DFT results

L10 NiFe (space group P4/mmm), (110) surface, 8.7 Å film; WC; electronic DOS in a window of about ±0.2 eV centered on the Fermi energy 0.919 states/eV per atom; maximum local spin moment 2.908 μ_B
Ag3ClBr2 (space group P-3m1), Hg incorporated on the Ag sublattice (next to 3 Br and 3 Cl), 1 in 12; HSEsol (remark: doubtful); M_tot per cell 0.500 μ_B; maximum local spin moment 0.207 μ_B